## YP [Fm-3m]
revPBE results
density of electronic states g(E) within roughly 0.2 eV on either side of the Fermi level: 0.106 states/eV per atom

## AsGa₂N [P4̄m2, no. 115]
GGA-PBEsol results
ρ: 5.779 g cm⁻³
average nearest-neighbor distance: 2.134 Å
cell parameter a: 3.596 Å
lattice constant c: 5.076 Å
avg. NN distance at the N site (4 neighbors): 2.056 Å

## Cl₃Si [C2/m, no. 12], +6.75% shear strain between [010] and [100]
DFT-LDA results
lowest optical phonon frequency at Γ (imaginary shown as negative): 33.26 cm⁻¹

## Ga2Al2B3As7 [I-4m2]
GGA-PBEsol results
remark: without LO-TO splitting
highest optical phonon frequency at Γ: 599 cm⁻¹

## CdSnZnO3 [P4mm]
DFT-LDA results
density of electronic states g(E) within roughly 0.4 eV on either side of the Fermi level: 0.183 states/eV per atom

## α-B₆O
GGA-PBEsol results
remark: without LO-TO splitting
highest optical phonon frequency at Γ: 1149 cm⁻¹

## SeTeV, 2D sheet
GGA-PBE results
remark: doubtful
electron work function: 5.21 eV

## W2ReS5Se, sheet
GGA-PBE results
density of electronic states g(E) within roughly 0.2 eV on either side of the Fermi level: 0.418 states/eV per atom
DOS spin polarization near E_F: 31.74 %
highest spin moment of any atom: 0.530 μ_B